According to DFT-HSE06, Ni2TaSe6 in No. 12 has a computed electronic band gap of 0.00 eV.

At the r²SCAN+rVV10 level, C12H20CoN6O8S2 in C2/m shows a Weiss constant θ of -0.62 K.

According to DFT-r2SCAN, Sc2ZrZn8 in Immm has a Fermi-level DOS projected onto Sc 3d orbitals (per eV per Sc atom) of 0.85, a Fermi-level DOS projected onto Zr 4d orbitals (per eV per Zr atom) of 1.92 and a Fermi-level DOS projected onto Zn 3d orbitals (per eV per Zn atom) of 0.014.

At the DFT-r2SCAN level, TmPS in No. 62 shows a hole mass along the a-axis of 0.17 mₑ, a hole effective mass along [010] of 0.31 mₑ and a c-axis hole mass mh,c of 20 mₑ.